First-principles data

Pnma LaGaO3(110) on P42/m La2Pd2O5(110) by r2SCAN+rVV10 with HSE06 band edges -> valence band offset of the film with respect to the substrate -1.70 eV, conduction band offset of the film with respect to the substrate 0.944 eV
InS (010) with a GeSe (100) overlayer by r2SCAN+rVV10 with HSE06 band edges -> valence band offset of the film with respect to the substrate -0.585 eV, conduction band offset of the film with respect to the substrate -1.14 eV